DFT results

formula & space group & case & theory & remark & result \\
\hline
α-Al2O3 & R-3c & interstitial Ni, charge +3, spin 1/2, about Ci symmetry, nucleus: Ni with 6 O at 1.85 to 1.98 Å and 2 Al at 2.27 to 2.28 Å, part of the defect and with the most spin & PBEsol on HSE06 geometries & not checked against measurements & quadrupole coupling eQVzz/h of ⁶¹Ni -44.3 MHz \\
WH$_{4}$(O)···AlH$_{2}$F product complex formed by gas-phase ligand exchange between WH$_{3}$(O)F and AlH$_{3}$ & - & singlet spin state & r2SCAN-D4//ωB97X-D3(BJ) & not checked against measurements & enthalpy at 298 K relative to the separated reactants -182.1 kJ/mol \\
amorphous multicomponent oxide with In, Ga and Zn cations in a mole ratio of 1:3:6 & - & Ga atom (bonded to 4 O; 3.50 Å from the defect) at an O vacancy (charge +2; the missing O was bonded to 1 Ga and 3 Zn; nearest metals Zn at 2.0 Å, Zn at 2.1 Å, Zn at 2.1 Å, Ga at 2.5 Å and Zn at 3.2 Å) & r2SCAN & such values missed their lab check; a learned potential made the glass & quadrupole coupling C_Q of ⁷¹Ga 13.4 MHz; field-gradient asymmetry η 0.56 \\
c-BN & - & C on the N site paired with a B-site vacancy, charge -1, spin 1/2, about Cs symmetry, nucleus: C with 3 B at 1.56 Å, part of the defect, 2.75 Å from the atom with the most spin & r2SCAN on HSE06 geometries & - & net spin on the atom (in its Voronoi cell) -0.003 electrons \\